DFT results

crystal; functional; remark; binding energy of the complex for neutral defects (positive = bound) [eV]
Ru_W–H_ad complex in free-standing monolayer 2H-WSe2; r2SCAN+rVV10; "the same atoms are lower as another defect; not checked against measurements"; 1.35
Zr_Mo–H_ad complex in free-standing monolayer 2H-MoSe2; rev-vdW-DF2; "the same atoms are lower as another defect; not checked against measurements"; 1.42